compound & symmetry & system & functional & remark & result \\
\hline
V$_{2}$CGe MAX phase & - & external pressure of 9 GPa & WC & - & atomic volume 11.2 Å³/atom \\
Zn$_{2}$CdC$_{3}$N$_{6}$ & C2/m, monoclinic & - & DFT-HSE06 & - & calculated electronic band gap 3.49 eV \\
Cs$_{2}$NbO$_{3}$F & I4mm, tetragonal & - & DFT-r2SCAN & without LO-TO splitting & highest Γ-point phonon frequency 804 1/cm \\
intermetallic Ru$_{2}$Ni$_{3}$ & C2/m, monoclinic & - & DFT-PBEsol & - & net spin moment 0.22 μ_B/atom \\